an extra Mn atom in amorphous HfSiO4, charge +4, mean over cells' lowest sites | r2SCAN (remark: this method missed its lab check; a learned potential made the glass; charge or spin leaves the guest in some cells) | distance from Mn to its nearest neighbor: 1.80 Å
Al (Fm-3m), Mn on Al's site at the 1/2⟨110⟩ 60° dislocation, Burgers vector 1/2⟨110⟩, line along ⟨110⟩, glide plane (111), one defect per 8.5 Å of line | PBEsol | Mn nearest-neighbour distance at the dislocation core: 2.58 Å | Löwdin atomic charge of Mn at the dislocation core: 0.43 e | Hirshfeld magnetic moment of Mn at the dislocation core: 0.73 μ_B | core-centre distance of the minimum-energy site: 2.9 Å | Voronoi excess volume of its most favourable core site before segregation: -2.3 %